Computed values

At the HISS level, a V_Si defect near SiO₂-covered Si(001) (model 3) (8.8 Å into the Si from interface 2, Si coordination 4) (remark: one site in one model; the same calculation in HSE06 missed its lab check) shows an E(+1/0) − EV, with EV of Si of 0.30 eV. According to HISS, an O vacancy near the interfaces of HfO₂ over SiO₂ on Si(001) (interface 2: first SiO₂/HfO₂ interface, depth in amorphous HfO₂: 1.6 Å, nearest neighbors of site: 3 Hf) (remark: one site in one model; one charge is only metastable; the glass itself may hold the carrier; the defect moves or rebonds away from this site; the same calculation in HSE06 missed its lab check) has an E(+1/0) − EV, with EV of Si of 1.57 eV and an E(0/-1) − EV, with EV of Si of 2.30 eV. According to HSE, Si₃N₄/Si(111) interface with a nearby nitrogen vacancy (at a depth of 5.1 Å in amorphous Si₃N₄ from interface 2, 3-fold coordinated by Si) (remark: one site in one model; a metastable level; not converged with the cell's size; this method missed its lab check) has an E(0/-1) − EV, with EV of Si of 0.56 eV, an E_CBM(Si) − ε(0/-1) of 0.57 eV, a (0/-1) charge transition level above the VBM of amorphous Si₃N₄ of 1.90 eV and an energy from the 0/-1 transition level up to the amorphous Si₃N₄ CBM of 2.54 eV. According to HISS, a Si vacancy near the Si₄O₅N₂/Si(001) interface (5.0 Å into the Si from interface 2, Si coordination 4) (remark: one site in one model; one charge is only metastable; the same calculation in HSE06 missed its lab check) has an E(+2/+1) − EV, with EV of Si of -0.05 eV.